Calculated properties

Task: estimate the scalar-relativistic r²SCAN result for a pair of neutral P and K atoms in vacuum (lowest electronic state found, positive when K carries the partial positive charge).
Answer: dipole moment at a separation of 0.15 Å -1.11 D, dipole moment at a separation of 0.2 Å -0.99 D, dipole moment at a separation of 0.25 Å -0.64 D, dipole moment at a separation of 0.3 Å -0.71 D, dipole moment at a separation of 0.35 Å 1.16 D and dipole moment at a separation of 0.4 Å 0.91 D

Task: estimate the PBE0-D3(BJ) result for gaseous Y(SiH3)Cl2.
Answer: magnitude of the dipole moment 1.24 D, HOMO energy, E_HOMO -6.93 eV, computed HOMO–LUMO gap 4.12 eV, zero-point vibrational energy (ZPVE) 65.3 kJ mol⁻¹, S°_298 395 J/(mol K) and harmonic frequency of the strongest IR band 839 1/cm

Q: What does scalar-relativistic r²SCAN give for a pair of neutral Si and Os atoms in vacuum (lowest electronic state found, positive when Os carries the partial positive charge)?
A: The dipole moment at a separation of 1.2 Å is 1.64 D, the dipole moment at a separation of 1.3 Å is 0.15 D, the dipole moment at a separation of 1.4 Å is -0.80 D, the dipole moment at a separation of 1.5 Å is -0.25 D, the dipole moment at a separation of 1.6 Å is 0.32 D and the dipole moment at a separation of 1.8 Å is 0.80 D.

Task: estimate the ωB97M-V without VV10//ωB97X-D3(BJ) result for gaseous NbF5(CO) (name: carbonylpentafluoroniobium).
Answer: net dipole moment 1.69 D

Task: estimate the scalar-relativistic r²SCAN result for an isolated pair of neutral Mn and Cu atoms (lowest electronic state found, positive if the Cu end is positive).
Answer: dipole moment at a separation of 1.2 Å -0.52 D, dipole moment at a separation of 1.3 Å -0.82 D, dipole moment at a separation of 1.4 Å -0.37 D, dipole moment at a separation of 1.5 Å -0.46 D, dipole moment at a separation of 1.6 Å -0.56 D and dipole moment at a separation of 1.8 Å -0.76 D

Q: What does scalar-relativistic r²SCAN give for a pair of neutral F and Ni atoms in vacuum (lowest electronic state found, positive when Ni carries the partial positive charge)?
A: The dipole moment at a separation of 0.9 Å is -2.07 D, the dipole moment at a separation of 1 Å is -1.10 D, the dipole moment at a separation of 1.1 Å is -0.10 D, the dipole moment at a separation of 1.2 Å is 0.83 D, the dipole moment at a separation of 1.3 Å is 1.63 D and the dipole moment at a separation of 1.4 Å is 2.29 D.

Q: What does rev-vdW-DF2 give for gaseous GaC8H17O2, the monomer of Ga2(C4H7O2)2(Et)4 (C4H7O2 has SMILES CC(=O)C(C)[O-]) (from the crystal with space group P-1, 2 formula units per primitive cell, hypothetical packing copied from the Al analogue, an ordered model of a disordered crystal)?
A: The permanent electric dipole moment (μ) is 3.66 D.

Q: What does ωB97M-V without VV10//ωB97X-D3(BJ) give for gaseous SiBr (name: bromosilylidyne radical)?
A: The net dipole moment is 0.91 D.

Q: What does ωB97M-V without VV10//ωB97X-D3(BJ) give for gaseous BH3(NCMe) (name: (acetonitrile)trihydridoboron)?
A: The net dipole moment is 7.60 D.

Q: What does rev-vdW-DF2 give for gaseous GaC12H27O3, the monomer of Ga2(OtBu)6 (from the crystal with space group P-1, 1 formula unit per primitive cell, hypothetical packing copied from the In analogue, an ordered model of a disordered crystal)?
A: The permanent electric dipole moment (μ) is 0.00 D and the harmonic frequency of the softest vibrational mode is 21 1/cm.

Task: estimate the PBE0-D3(BJ) result for gaseous Ba(allyl)2.
Answer: magnitude of the dipole moment 1.50 D, HOMO energy, E_HOMO -5.05 eV, computed HOMO–LUMO gap 3.96 eV, zero-point vibrational energy (ZPVE) 355.2 kJ mol⁻¹, S°_298 416 J/(mol K) and harmonic frequency of the strongest IR band 1587 1/cm

Q: What does PBE0-D3(BJ) give for gaseous AlCp?
A: The molecular dipole is 1.09 D, the HOMO eigenvalue is -6.00 eV, the computed HOMO-LUMO gap is 5.73 eV, the zero-point vibrational energy (ZPVE) is 220.6 kJ mol⁻¹ and the absolute entropy at 298 K and standard pressure is 290 J/(mol K).

Q: What does ωB97M-V without VV10//ωB97X-D3(BJ) give for gaseous RhCp(C2Me2)(CO) (name: (2-butyne)(carbonyl)(cyclopentadienyl)rhodium)?
A: The net dipole moment is 1.93 D.

Q: What does ωB97M-V without VV10//ωB97X-D3(BJ) give for gaseous CH2=NH (name: methanimine)?
A: The net dipole moment is 2.05 D and the α_iso (static, electronic) is 3.39 Å³.

Q: What does ωB97M-V without VV10//ωB97X-D3(BJ) give for gaseous SiMe2(NHtBu) (name: (tert-butylamido)dimethylsilicon)?
A: The net dipole moment is 0.97 D.

Task: estimate the PBE0-D3(BJ) result for gaseous NiCl2(cod) (cod: 1,5-cyclooctadiene) (remark: a ground state's spin is unsure).
Answer: magnitude of the dipole moment 7.26 D, HOMO energy, E_HOMO -7.32 eV, computed HOMO–LUMO gap 4.44 eV, zero-point vibrational energy (ZPVE) 488.7 kJ mol⁻¹, S°_298 463 J/(mol K) and harmonic frequency of the strongest IR band 387 1/cm